Calculated properties

Within optPBE-vdW, Ce2CuRh5B2 [I4/mmm] (remark: doubtful: it includes the strain energy of another functional's geometry) is found to have a formation energy of -0.58 eV per atom.

Within rVV10, CBrN [I4mm] is found to have a formation energy of 0.33 eV per atom. Measurements on CBrN (Pmmn) find a formation enthalpy of 33.58 kcal/mol (298 K).

FeTiAs [P-62m] was studied in rSCAN (remark: doubtful: it relaxed to a cell whose proportions differ from the given one's by over 8%), where its formation energy equals -0.34 eV per atom.

Ti3Ir2Cu [P-3m1] was studied in GGA-PBEsol, where its formation energy equals -0.63 eV per atom.

Within TPSS, GeSb2Se2Te2 [R-3m] (remark: doubtful: it includes the strain energy of another functional's geometry) is found to have a formation energy of 0.01 eV per atom.

Ba2BiTaO6 [Pmm2] was studied in GGA-PBEsol, where its formation energy equals -2.53 eV per atom.

Within r2SCAN meta-GGA, Sc2Mg3Ge [Pm] is found to have a formation energy of -0.18 eV per atom.

HfZrNb2Ga2 [P4/mmm] was studied in r2SCAN meta-GGA, where its formation energy equals -0.48 eV per atom.

CdAl7 [Fm-3m] was studied in HSE06 hybrid DFT, where its formation energy equals 0.08 eV per atom.

Within HSE06 hybrid DFT, K6GaBAs4 [C2] is found to have a formation energy of -0.43 eV per atom.

Within SevenNet-l3i5 (machine-learned potential), Hf2N2Se [P6_3/mmc] is found to have a formation energy of -1.71 eV per atom.

Within r2SCAN meta-GGA, RhAu5 [C2/m] is found to have a formation energy of 0.08 eV per atom.